Calculated properties

## Ruddlesden-Popper Ba₂ZrO₄ (space group I4/mmm), +3% [001] uniaxial strain
WC results
median energy of the optical transitions: 7.857 eV

## InAl₃As₃P (space group Amm2), applied [100]–[001] shear of +4.5%
DFT-PBEsol results
median energy of the optical transitions: 4.114 eV
energy relative to the unstrained cell: 6.988 meV/atom
shear stress: 2.121 GPa

## antifluorite dimagnesium germanide (space group Fm-3m), +2% [001] uniaxial strain
DFT (LDA) results
median energy of the optical transitions: 2.602 eV

## Zr₂Pt₂S₃Se₅ (space group Pm)
r2SCAN+rVV10 results
median energy of the optical transitions: 2.726 eV

## francium potassium aluminum chloride (Fr₂KAlCl₆) (space group Fm-3m)
DFT-r2SCAN results
median energy of the optical transitions: 11.07 eV

## carbon monoxide (space group Pnma), at 0.5 GPa
GW (G0W0 from HSE06) results
remark: doubtful: the result may owe much to the strain of another method's geometry
median energy of the optical transitions: 17.25 eV

## Cs₃H₂F (space group Cmcm)
G0W0+BSE results
median energy of the optical transitions: 8.372 eV

## magnesium antimonate (space group C2/m)
DFT-r2SCAN results
median energy of the optical transitions: 9.530 eV

## LaCuSe2 (space group P63/mmc)
DFT-r2SCAN results
median energy of the optical transitions: 5.394 eV

## As₂SeO₆ (space group Ccce)
TASK results
median energy of the optical transitions: 6.487 eV

## cadmium metaniobate (space group C2/m)
TASK results
median energy of the optical transitions: 8.526 eV

## BaSeF6 (space group C2)
HSE06+BSE results
median energy of the optical transitions: 9.444 eV

## body-centered cubic silver(I) phosphate, +0.75% (001) biaxial strain
DFT-r2SCAN results
median energy of the optical transitions: 8.249 eV
energy relative to the unstrained cell: 0.369 meV/atom
mean in-plane stress, positive in tension: 0.728 GPa

## Na₂CuPS₄ (space group I-42m)
SOGGA11 results
median energy of the optical transitions: 5.874 eV

## barium copper indium sulfide (BaCu₃InS₄) (space group Ama2)
vdW-DF2 results
median energy of the optical transitions: 4.599 eV

## MgTe (space group F-43m)
HSE06+BSE results
median energy of the optical transitions: 4.411 eV

## silver copper sulfide (Ag₃CuS₂) (space group I4₁/a)
DFT-PBEsol results
median energy of the optical transitions: 3.300 eV

## cadmium magnesium selenide (CdMgSe₂) (space group Pmmn), at the lattice parameters of PbMgSe₂
r2SCAN+rVV10 results
median energy of the optical transitions: 3.876 eV

## sodium monoxide (space group Pnma)
DFT-r2SCAN results
median energy of the optical transitions: 7.585 eV

## Ni2In-type calcium dihydride (space group P6₃/mmc), initialized in the P63/mmc phase
DFT-PBEsol results
median energy of the optical transitions: 5.024 eV

## sodium copper selenide (NaCuSe) (space group Cmme)
HSE06+BSE results
median energy of the optical transitions: 4.599 eV

## Cu₂SO₃ (space group P2₁/c), -1.6% (010) biaxial strain
DFT-r2SCAN results
median energy of the optical transitions: 6.160 eV
energy relative to the unstrained cell: 2.720 meV/atom
mean in-plane stress, positive in tension: -2.053 GPa

## SrSbAsO₆ (space group P312)
TASK results
median energy of the optical transitions: 12.00 eV

## chalcostibite copper antimony disulphide
r2SCAN+D3(BJ) results
median energy of the optical transitions: 3.344 eV

## Cu₂InBSe₄ (space group Aem2)
DFT-r2SCAN results
median energy of the optical transitions: 3.587 eV
energy relative to the I-4 order: 32.13 meV/atom

## Sn₃GeTe₄ (space group P2/c), +3% strain along the [001] axis, no transverse cell relaxation
mBJ results
median energy of the optical transitions: 1.730 eV

## CaAsO₃ (space group R-3)
Hartree-Fock results
median energy of the optical transitions: 16.04 eV

## HfSi₃C₄ (space group Amm2), Pm ordering
DFT-HSE06 results
median energy of the optical transitions: 6.921 eV
energy relative to the Amm2 order: -0.001 meV/atom

## thallium cadmium mercury selenide (Tl₄CdHgSe₄) (space group P2/m)
DFT (LDA) results
median energy of the optical transitions: 2.691 eV

## Pb₄SSe₂Te (space group Cccm)
DFT-HSE06 results
median energy of the optical transitions: 2.928 eV

## MgSnSi2O7 (space group C2)
DFT-r2SCAN results
median energy of the optical transitions: 12.33 eV

## HgBrI (space group Cmc2₁), at 4 GPa
rev-vdW-DF2 results
median energy of the optical transitions: 3.949 eV